{"formula": "NaSbP2Se6", "sg": "P21/c", "xc": "at 0 K, the Pockels tensor", "max. clamped EO coefficient r_ij [pm/V]": 0.00, "maximum clamped n³r/ε (ε along the applied field) [pm/V]": 0.00, "clamped Pockels figure of merit n³r maximised over direction [pm/V]": 0.0}
{"formula": "Cs2PaF7", "sg": "C2/c", "xc": "at 0 K, the Pockels tensor", "max. clamped EO coefficient r_ij [pm/V]": 0.00, "maximum clamped electro-optic figure of merit n³r/ε (ε along the field) [pm/V]": 0.00, "largest n³r at constant strain [pm/V]": 0.00}
{"formula": "AgBe3AlS5", "sg": "P31m", "xc": "at 0 K, r²SCAN", "max. clamped EO coefficient r_ij [pm/V]": 0.81, "clamped Pockels figure of merit n³r maximised over direction [pm/V]": 11.0, "maximum clamped n³r/ε (ε along the applied field) [pm/V]": 1.15}
{"formula": "NaAgAl2Cl8", "sg": "#82", "xc": "at 0 K, r²SCAN+rVV10", "max. clamped EO coefficient r_ij [pm/V]": 2.40, "clamped Pockels figure of merit n³r maximised over direction [pm/V]": 12.0, "maximum clamped n³r/ε (ε along the applied field) [pm/V]": 1.66}